Simulation summary

| Crystal | Symmetry | System | Method | Remark | Theoretical bandgap energy [eV] | experiment |
|---|---|---|---|---|---|---|
| AlPd$_{4}$YMg$_{2}$ | R-3m | (11-20) surface, 11.3 Å film | HISS | - | 0.0 | - |
| ScY$_{4}$La$_{4}$ | I4/mmm | (001) surface, 7.6 Å film | r2SCAN | - | 0.0 | - |
| VTiZr$_{3}$N$_{5}$ | Imm2 | (010) surface, 6.7 Å film | HSE06 | not the ground state | 0.0 | - |
| TiTa2Ge3Si3 | C2 | (001) surface, 13.3 Å film | r2SCAN | - | 0.0 | - |
| ZnCuLaMg | F-43m | (110) surface, 4.9 Å film | r2SCAN | - | 0.0 | - |
| Ni$_{4}$Sr$_{2}$GeSi | P-3m1 | (10-10) surface, 3.5 Å film | HSE06 | - | 0.0 | - |
| Ga$_{2}$In$_{3}$As$_{4}$Sb | Cm | (010) surface, 8.5 Å film | HISS | - | 1.8 | - |
| GaZr$_{4}$PN$_{2}$ | P-6m2 | (11-20) surface, 6.6 Å film | LDA | - | 0.0 | - |
| Ta$_{2}$MnS$_{6}$ | C2/m | freestanding sheet, 1 layer | r2SCAN+D3(BJ) | - | 0.0 | - |
| PtNb | Pmma | - | r2SCAN | - | 0.0 | PtNb (phase not stated): band gap = 0 eV (a metal, no gap) |
| ordered In$_{0.5}$Ga$_{0.5}$Bi | I-42d | (110) surface, 9.2 Å film | PBEsol | - | 0.2 | - |
| AgCa$_{2}$ | P-62m | - | HSE06 | - | 0.0 | - |
| Zn$_{5}$Ag$_{2}$Ni | I4/mmm | (100) surface, 8.0 Å film | r2SCAN | - | 0.0 | - |
| ordered In$_{0.5}$Ga$_{0.5}$As | - | (110) surface slab, about 8 Å thick, with Sb for the outermost As | r2SCAN | - | 0.8 | - |
| Nb5Te4 | I4/m | - | HSE06 | - | 0.0 | - |
| copper gallium ditelluride (CuGaTe$_{2}$) | Fdd2 | - | HSE06 | - | 1.3 | CuGaTe2 (chalcopyrite, I-42d): band gap = 1.23 eV |
| Ge$_{2}$Te$_{3}$ | P-31m | freestanding sheet, 4 layers | HSE06 | - | 0.0 | - |
| Al$_{4}$CoRu$_{3}$ | I4/mmm | (100) surface, 10.4 Å film | r2SCAN+rVV10 | - | 0.0 | - |
| BaIrRhB2 | I-4m2 | (100) surface, 3.9 Å film | HSE06 | - | 0.0 | - |
| Zn$_{6}$Au$_{8}$FeMn | I4/mmm | - | WC | - | 0.0 | - |
| Hg$_{2}$Cd$_{3}$S$_{3}$Se$_{2}$ | C2 | - | HSEsol | - | 1.0 | - |
| InZnAuSc | F-43m | (110) surface, 4.7 Å film | r2SCAN | - | 0.0 | - |
| ordered Sb2Se0.5S0.5Te2 | Pm, monoclinic | - | SCAN0 | - | 0.9 | - |
| NbTaTi$_{3}$ | - | (110) surface slab, about 10 Å thick (on the ordered crystal's own axes) | HSE06 | - | 0.0 | - |